Simulation summary

[r²SCAN-D4//rev-vdW-DF2] solid Ni(C4H10O2PS2)2 (C4H10O2PS2 has SMILES CCOP(=S)([S-])OCC), molecular crystal, space group P21/c, 2 formula units per primitive cell (remark: the same calculation in rev-vdW-DF2 missed its lab check on differences between like compounds): static energy of sublimation ΔE_sub, phonons and molecular vibrations excluded = 148.1 kJ mol⁻¹, enthalpy change on sublimation at 298 K = 144.7 kJ mol⁻¹, static sublimation energy (D4 dispersion term only) = 92.8 kJ mol⁻¹
[r2SCAN] In2O3 with an amorphous structure, O atom (bonded to 4 In; 2.94 Å from the defect) at interstitial H (charge -1; as H on metal; nearest metals In at 1.9 Å, In at 1.9 Å, In at 2.7 Å, In at 2.7 Å and In at 3.4 Å) (remark: not checked against measurements; a learned potential made the glass; usually not the lowest form at this charge; includes a lasting rearrangement of the glass; without the cell's charged background, about 0.2 eV higher per unit of positive charge; with the core hole its sign may differ): O 1s binding energy shift in the initial-state approximation, relative to the O mean in the pristine film = 0.43 eV, O 1s binding energy shift without final-state effects, relative to the same atom in the absence of the defect = 0.07 eV
[harmonic transition-state theory on optB88-vdW//rev-vdW-DF2] Mo(cyclo-CCHCHCHCHCH)(C6H6)* → Mo(C6H6)* + cyclo-CCHCHCHCHCH* on Mo(321) (remark: the same calculation in rev-vdW-DF2 missed its lab check on barriers; the barrier may be too low, as DFT didn't follow the whole path; the barrier may be far too high, as the path may not begin at the reactant's lowest pose): log10 kf(200 °C) in s⁻¹ = 6.5, log10 kf(300 °C) in s⁻¹ = 7.7, log10 kf(400 °C) in s⁻¹ = 8.5, lg(k_rev/s⁻¹) at 300 °C, site-normalised, unit coverages = 6.4
[LC-ωPBE-D3(BJ)/SMD//B3LYP-D4] aqueous cleavage of the Ti-N bond of Ti(NH2)3-NHTi(NH2)3 (a cluster model of a nitrogen-rich nitride of Ti) by HO2⁻ (keeping its O-O bond), extra explicit H2O: 3, etchant: 1 mol/L, pathway: direct, no adduct (remark: this method missed its lab check; the change with temperature is unreliable; the metal has fewer neighbors than in many solids, so may react far more easily than its film; the metal may hold too few waters; ωB97M-V's barriers on metals are below measured ones; forms with a further bridge, which can be much lower, were left out): per-bond log10 TST rate (rate in s⁻¹) for 1 M etchant at T = 80 °C = 6.8
[r²SCAN+rVV10] bare (110) face of tungsten, reaction MoOF4 → MoOF3* + F* at a full inhibitor layer of acetic acid (bound by AcOH → C2H3O2* + ½ H2; 7.4 per nm²), surface cell area 1.48 nm² (remark: not checked against measurements; an unconfirmed saddle; its electronic state is in doubt; the inhibitors move aside, over an unknown barrier; the top may be a constrained point on the way into the layer): transition-state energy referenced to the reactants at infinite separation = 0.52 eV, transition-state energy difference between the inhibited and uninhibited surfaces (inhibited − uninhibited, each at its best site) = 4.60 eV
[r²SCAN+rVV10] boron-doped ZrO2 in the polar Pca2_1 phase, B on 12.5% of cation sites with compensating V_O on 3.12% of O sites, σ = 0, Zr28B4O62 SQS (one configuration), homogeneous P reversal through P4_2/nmc (remark: not checked against measurements; the polar phase is strongly distorted; the band's highest image may be no saddle; the tetragonal structure is distorted): activation barrier for ferroelectric switching = 63.6 meV per formula unit
[HSE06 ΔSCF on r²SCAN geometries] amorphous In-Ga-Zn oxide (In:Ga:Zn = 2:1:3), metal with a share of the trapped electrons at an O vacancy holding one H (charge -1; with two electrons trapped on metals) (remark: not checked against measurements; a learned potential made the glass; some sites may ionize in a larger cell; some sites include a lasting rearrangement of the glass; most sites are probably less stable than at charge +1): dispersion (1 s.d.) of indium 3d core-level shifts among the 8 such sites occupied by indium = 0.19 eV
[r2SCAN] NiAl (space group Pm-3m, cubic), vacancy-assisted platinum migration, substitutional on the Ni site, paired with V_Ni (remark: not checked against measurements): solute–vacancy binding energy (positive = attractive) = 0.13 eV
[rev-vdW-DF2//r²SCAN+rVV10] GaF3(01-12) surface at its five-coordinated site, ligand transfer F* + Hacac → acac* + HF, which hands acac to a top Ga atom (originally bonded to 5 F), 2.01 nm² supercell (remark: not checked against measurements): adsorption energy of the reactant in the initial state, negative when bound = -1.90 eV, reaction energy from the separated reactants to the separated products = -0.87 eV, reaction energy with the surface in its lowest-energy configuration found, separated reactants to separated products = -1.01 eV
[r²SCAN+rVV10] TiBr4 adsorbed on Ir(111)-(2×2)-O with 0.25 ML O in fcc hollows, coverage 0.98 × 10¹⁴ cm⁻², molecular state (remark: at best metastable, as a reacted form is lower in r2SCAN+rVV10; a bond of the surface opens): minimum Ti-Ir distance between adsorbate Ti and surface Ir = 3.24 angstrom, minimum Br-Ir distance between adsorbate Br and surface Ir = 2.53 angstrom, minimum Ti-O distance between adsorbate Ti and surface O = 1.71 angstrom, largest change in Br-Ti bond length on adsorption = 0.279 angstrom
[PBEsol] clean AlN(10-10) surface with an adsorbed Pt_4 cluster, no chemical reaction with the support (remark: the same calculation in r2SCAN+rVV10 missed its lab check; a larger cell may hold a lower, longer shape): energy of the heaped or upright form less the flat-lying form = 0.41 eV
[LAK + Boltzmann transport with a constant relaxation time] BaCu (space group P63/mmc), r2SCAN structure (remark: the same calculation in r2SCAN missed its lab check on Hall coefficients for a constant mean free path; without dispersion, so weakly bound layers or chains may lie too far apart; a component's sign depends on the scattering that is assumed): ordinary RH (B ∥ a, B → 0, 295 K) = -0.829 ×10⁻¹⁰ m³/C, low-field ordinary Hall coeff. (295 K, B ∥ c, n-type negative) = -2.25 ×10⁻¹⁰ m³/C, ordinary ⟨RH⟩ (295 K, B → 0, orientation average) = -1.30 ×10⁻¹⁰ m³/C
[r2SCAN] GaSb (space group F-43m, cubic), 90° Shockley partial, Burgers vector 1/6⟨112⟩, line along ⟨110⟩, glide plane (111), core structure: glide set, with the single-period reconstruction, dipole array with cores 21 Å apart (remark: not checked against measurements): prelogarithmic energy factor = 0.142 eV/Å, average excess volume per unit length of the Ga-core and Sb-core dislocations = -0.1 Å³/Å
[PBE0-D3(BJ)/SMD//B3LYP-D4 with 12 explicit outer waters] aqueous-phase ligand substitution ([MoOCl(OH)3(H2O)]⁻ + Cl⁻ + H⁺ ⇄ [MoOCl2(OH)2(H2O)]⁻ + H2O) (remark: not checked against measurements, and ωB97M-V/SMD's mean absolute error on binding constants is 1.8 log units): log Keq at 25 °C = -1.5
[PBEsol] Pt3Bi2Se2 (space group I213, cubic), DFT-r2SCAN optimised crystal structure: ρ₀λ product (constant mean free path approximation) = 32.6 ×10⁻¹⁶ Ω m²
[transition-state theory on optB88-vdW//r²SCAN+rVV10] amorphous Al2O3 film surface with an areal OH density of 7.2/nm², reaction O-H* + Mo(PhEt)2 → O-Mo(PhEt)(PhEt·H)* (Mo(PhEt)2 = bis(ethylbenzene)molybdenum), 2.22 nm² supercell, gas pressure 10 Pa (remark: r2SCAN+rVV10 missed its lab check on sticking probabilities; a lower path may exist; one patch of a glass that a learned potential made; other bonds change too; the product can fall back, so it assumes a further step that takes 1 s; the slab has a lower form): log10(r_net / s⁻¹) per site at 150 °C, competing reactions neglected = -3.4, log10(r_net / s⁻¹) per site at 250 °C, competing reactions neglected = -5.2, log10(r_net / s⁻¹) per site at 350 °C, competing reactions neglected = -7.0, log10(r_net / s⁻¹) per site at 450 °C, competing reactions neglected = -8.3
[PBEsol at r²SCAN's lattice] 4H-SiC (space group P63mc, hexagonal), carbon-chlorine pair (CSi–ClC), 4H polytype, charge +3, Cs symmetry, local vibrational mode: the 3rd highest of 4, mostly of atoms other than the defect's C, in a phonon gap (remark: its lab check passed, but had no case like this): harmonic wavenumber ν̃ = 644 1/cm
[transition-state theory on r²SCAN+rVV10 (no better than guessing on published processes)] pristine W(110) compared to a-SiO2 with a surface OH density of 4.1 per nm², initial uptake of (cyclopentadienyl)tris(dimethylamido)hafnium after the inhibitor N,N-dimethylaniline (100 Pa; a full layer wherever it stays), 10 Pa precursor partial pressure (remark: this method missed its lab check on sticking probabilities; first steps on ideal surfaces, not a film's selectivity; one patch of a glass that a learned potential made; the slab has a lower form; this approach missed its lab check on selectivity; uptake on W(110) is rough): log10 of the W(110)/SiO2 uptake rate ratio at 150 °C = -19.3, log10 of the W(110)/SiO2 uptake rate ratio at 250 °C = -17.7, log10 of the W(110)/SiO2 uptake rate ratio at 350 °C = -16.6
[PBEsol on HSE06 geometries] HfZrO4 (space group Pc, monoclinic), lanthanum atom occupying a zirconium lattice site (LaZr), polar orthorhombic phase, Hf and Zr in alternate (001) planes, charge 0, spin 1/2, about C1 symmetry, nucleus: O with 1 Hf at 2.08 Å, 1 O at 2.08 Å, 1 Zr at 2.12 Å and 1 La at 2.32 Å, with the most spin (remark: a lower, rearranged state exists): ¹⁷O isotropic hyperfine coupling constant = -38.3 MHz, uniaxial hyperfine constant b of the oxygen-17 nucleus (A∥ = a + 2b) = -70.0 MHz, oxygen-17 quadrupole coupling constant (QCC) = -6.77 MHz, local spin population from Voronoi analysis = 0.439 electrons
[r²SCAN-D4//ωB97X-D3(BJ)] gas-phase dissociation GeMe3(tBu) → GeMe3 + tBu (remark: not checked against measurements): BDE(0 K) = 2.73 eV
[r²SCAN+rVV10] unsupported 6-cation-layer (001) slab cleaved from ferroelectric o-HfO2 (Pca21), polar direction c, strained +1.5% along both in-plane directions, no surface passivation, sides designated by the polarization of the bulk-truncated slab (remark: not checked against measurements; the film left that phase as it relaxed, and what it became depends on the search): mean M–(μ_2-O) bond distance on the face with positive bound charge = 2.04 angstrom, mean Bader partial charge on oxygen atoms bridging 2 cations at the face toward which the polarization points = -1.28 e, mean M–(μ_3-O) bond distance on the face with positive bound charge = 2.04 angstrom, mean Bader partial charge on oxygen atoms bridging 3 cations at the face toward which the polarization points = -1.27 e, mean M–(μ_4-O) bond distance on the face with positive bound charge = 2.25 angstrom, mean Bader partial charge on oxygen atoms bridging 4 cations at the face toward which the polarization points = -1.37 e
[r2SCAN] underdense amorphous InGaZnO4 of density 5.24 g/cm³, Ga atom (neighbours O at 1.84, 1.86 and 1.89 Å; H at 1.53 Å; nearest metal Zn at 2.85 Å; 1.53 Å from the defect) at an O vacancy holding one H (charge -1; as H on metal; the missing O was bonded to 2 In and 1 Ga; nearest metals In at 1.6 Å, In at 2.0 Å, In at 2.9 Å, In at 3.5 Å and Ga at 3.5 Å) (remark: such values missed their lab check; a learned potential made the glass; metals trap two of the electrons, and in HSE06 such forms are almost never as stable as charge +1): NQCC C_Q for Ga-71 = -27.0 MHz, asymmetry parameter of the nuclear quadrupole interaction = 0.09
[r²SCAN + Boltzmann transport with a constant mean free path] L12 NbRu3, DFT-r2SCAN optimised crystal structure (remark: not checked against measurements): transverse orbital magnetoresistance ratio averaged over three axes for field times mean free path of 100 T nm = 0.96 %, transverse orbital magnetoresistance ratio averaged over three axes for field times mean free path of 1000 T nm = 21 %, orbital Δρ/ρ (B ∥ I, three-axis average, Bℓ = 100 T nm) = 0.48 %, orbital Δρ/ρ (B ∥ I, three-axis average, Bℓ = 1000 T nm) = 6.9 %
[r2SCAN] MgO, phosphorus interstitial migration, path: the lowest for long-range travel, charge +3 (remark: a rival form or path lies close; not checked against measurements): migration volume (positive if pressure raises the barrier) = 4.0 Å³, strain derivative of the migration barrier for biaxial strain in the (001) plane (tensile positive), minimum over orientations = -162 meV/%, rate of change of the diffusion barrier with equibiaxial tensile strain in the (001) plane, highest value over orientations = -6 meV/%, (∂Em/∂ε)_min over orientations, uniaxial stress along [110], tension positive = -126 meV/%, maximum strain derivative of the migration barrier over orientations, uniaxial stress along [110] (tensile strain positive) = 55 meV/%